{"formula": "single Ru adatom on the Cu_0.75Sb_0.25 top layer of Cu(111)", "xc": "transition-state theory on r2SCAN+rVV10", "remark": "not checked against measurements; the adatom is metastable, as it's lower once it enters or rearranges the surface; the added element's arrangement is assumed; the prefactor is assumed, and may be tenfold off", "rate per path of exchange with a surface atom (25 °C) [s⁻¹]": 0.020, "rate per path of exchange with a surface atom (100 °C) [s⁻¹]": 13, "rate per path of exchange with a surface atom (250 °C) [s⁻¹]": 23000, "rate per path of exchange with a surface atom (400 °C) [s⁻¹]": 1.4e+06}